[PBEsol] (001) surface of silicon after addition of 4 O and 1 H (geometry 752007): ΔE vs. initial structure = 0.03 eV